We ran r2SCAN+rVV10 on H2 adsorbed on a full inhibitor layer of aniline (bound by aniline → C6H6N* + ½ H2; 2.0 per nm²) on bare W(110) (1.48 nm² cell) (remark: includes a rearrangement of the surface; the adsorbed molecule has a nearly broken bond) and found that its closest H···W contact, H of the molecule to W of the surface is 1.84 angstrom, its adsorption-induced strain of the molecule's most stretched H–H bond is 24 % and its net molecular charge in the adsorbed state (Bader partitioning) is -0.22 e.